Calculations on the transition state of the gas-phase ligand exchange Ti(CH3)2Cp2 + SiH3N(CH3)2 → Ti(N(CH3)2)(CH3)Cp2 + SiH3CH3 (singlet pathway) with ωB97X-D3(BJ) yield a breaking Ti–C bond length of 2.67 Å, a breaking-bond Ti-C MBO of 0.47, a breaking Si–N bond length of 1.84 Å, a breaking-bond Si-N MBO of 0.75, a Ti···N separation in the nascent bond of 2.36 Å and a BO_Mayer(Ti–N) of the forming bond of 0.37.